With HSE06, we obtain for Sn<sub>3</sub>Ti<sub>3</sub>Ta<sub>2</sub>Zr in Amm2 (on the lattice of Hf2ZrTi3Sn3) a DOS within ~0.2 eV of E<sub>F</sub> of 0.365 states/eV per atom.
With GGA-PBEsol, we obtain for TaTiW4 in C2/m (+1.6% uniaxial strain along [010]) a DOS within ~0.2 eV of E<sub>F</sub> of 0.685 states/eV per atom, a strain energy per atom of 3.814 meV/atom and a σ (uniaxial, tension positive) of 4.745 GPa.